compound & symmetry & method & calculated band gap [eV] \\
\hline
rhombohedral carbonyl sulfide (COS) & No. 160 & GW (G₀W₀@r²SCAN) & 8.92 \\
monoclinic Sb$_{4}$AlN$_{3}$As$_{2}$ & No. 8 & DFT-PBEsol & 0.00 \\